Simulation summary

formula; system; method; remark; result
*AlBr2 → *AlBr + *Br over W(110); -; harmonic transition-state theory on r2SCAN+rVV10//rev-vdW-DF2; "the same calculation in rev-vdW-DF2 missed its lab check on barriers; a bond is so stretched that an adsorbate may be little more than its pieces"; "log10 of the forward rate constant in s⁻¹ at 200 °C 12.1; log10 of the forward rate constant in s⁻¹ at 300 °C 12.1; log10 of the forward rate constant in s⁻¹ at 400 °C 12.2"
OH-terminated m-ZrO2(001) (7.5 bridging OH nm⁻²); "surface O atom (bonded to 2 Zr, and to Zr of the adsorbate; 0.7 Å below the adsorbate-free surface's top heavy atom; one of 2 alike) beside the adsorbed product of the step O-H* + Zr(NMe2)4 → O-Zr(NMe2)3* + HNMe2, adsorbate coverage of 0.93 per nm²"; HSE06 ΔSCF on r2SCAN+rVV10 geometries; "its lab check passed, but had no case like this; the product may have lower forms"; "binding energy Eb of the oxygen 1s level with respect to the vacuum level of the surface without adsorbates (calibrated to one measured line) 534.62 eV; EB(O 1s) − EB(substrate O 1s) -0.43 eV"
film of SiO2 on (001) Si0.5Ge0.5 fully strained to Si; "Si dangling bond (backed by three O) (charge 0; spin moment 1 μB; 3.2 Å into the amorphous SiO2 from the interface; nearest its centre are Si at 0.0 Å, O at 1.6 Å and O at 1.6 Å) in a stack"; PBEsol on HSE06 geometries; "atoms' shifts narrowly missed their lab check; one small model of the interface; the alloy is an ordered stand-in"; "initial-state O 1s core-level shift (CLS) in binding energy due to the defect for a single atom at 3.6 Å from its centre (higher in value of 2 inequivalent sites there) 0.06 eV; initial-state O 1s XPS shift produced by the defect at a single atomic site 3.7 Å from its center 0.04 eV; initial-state Si 2p XPS shift produced by the defect at a single atomic site 3.7 Å from its center 0.03 eV; initial-state O 1s XPS shift produced by the defect at a single atomic site 3.8 Å from its center 0.01 eV; initial-state contribution to the defect-induced O 1s binding-energy shift ΔEB, averaged over 3 atoms at a distance of 3.9 Å from the defect center 0.01 eV"
gas-phase dissociation SbCl2(NEt2)⁺ → SbCl(NEt2)⁺ + Cl; -; ωB97M-V//ωB97X-D3(BJ); "not checked against measurements; the ion is at best metastable"; dissociation energy at 0 K 2.24 eV